| Compound | Symmetry | Theory | Calculated band gap [eV] | expt. |
|---|---|---|---|---|
| Lu2B4O9 | P-1 | HSE06 | 7.7 | - |
| ordered MgSnSb1.875As0.125 | C2 | HSE06 | 0.9 | - |
| ordered In0.25Al0.75As | P-43m | HSE06 | 2.2 | - |
| TiS2 | R-3m | HSE06+D3 | 0.4 | TiS2 (C6, P-3m1): optical gap = 0.7 eV (298 K, Ti1+xS2, x near 0) |